First-principles data

## manganese molybdenum nitride (MnMoN2) (space group P63/mmc)
r2SCAN meta-GGA results
remark: doubtful
spin polarisation of the electronic states near the Fermi level: -16.64 %

## Fe3SSe2 (space group P3m1), sheet, 1 layer
DFT-LDA results
remark: doubtful: differences from other cells or methods may come from unequal k-meshes, smearings or other settings
spin polarisation of the electronic states near the Fermi level: 11.58 %

## Fe-Pt-Pd compound Fe2PtPd (space group Pmmm), (110) slab, 8.7 Å film
DFT-LDA results
remark: doubtful
spin polarisation of the electronic states near the Fermi level: -55.42 %

## Fe-Ni compound Fe4Ni (space group I4/mmm), (001) slab, 14.2 Å film
DFT (PBE) results
spin polarisation of the electronic states near the Fermi level: -64.02 %
maximum spin magnetic moment on a single atom: 2.861 μB

## niobium chromium nitride (Nb4CrN5) (space group I4/mmm), (110) slab, 8.6 Å film
DFT (PBEsol) results
remark: not the ground state
spin polarisation of the electronic states near the Fermi level: 4.85 %

## Mo-Fe compound Mo2Fe (space group Fmmm), (001) slab, 12.9 Å film
DFT (PBE) results
spin polarisation of the electronic states near the Fermi level: 4.75 %

## Ta-Co-Al compound TaCo2Al (space group P4/mmm), copper-on-cobalt substitution, 25% Cu
DFT (PBE) results
remark: doubtful: the run may have ended in a false, metastable or unconverged electronic or spin state
spin polarisation of the electronic states near the Fermi level: -1.09 %
net spin magnetisation per cell: 0.242 μB
maximum spin magnetic moment on a single atom: 0.200 μB

## L12 Ni3Pt, (111) slab, 6.3 Å film
DFT (PBEsol) results
spin polarisation of the electronic states near the Fermi level: -75.31 %
maximum spin magnetic moment on a single atom: 0.855 μB

## rutile MoO2 (space group P42/mnm), (100) surface, 7.0 Å film
DFT (PBE) results
spin polarisation of the electronic states near the Fermi level: 4.84 %

## VMoSeTe3 (space group P3m1), phosphorus-on-tellurium substitution (site 1 of 3), 1 in 12
r2SCAN+D3(BJ) results
spin polarisation of the electronic states near the Fermi level: 21.63 %
net spin magnetisation per cell: 4.123 μB
maximum spin magnetic moment on a single atom: 1.231 μB

## Ti-Co-Mn compound TiCo2Mn (space group Fm-3m), (110) slab, 4.0 Å film
DFT-LDA results
remark: doubtful
spin polarisation of the electronic states near the Fermi level: 5.50 %

## molybdenum chromium silicide (MoCrSi2) (space group P21)
DFT (PBEsol) results
spin polarisation of the electronic states near the Fermi level: 15.24 %
maximum spin magnetic moment on a single atom: 1.020 μB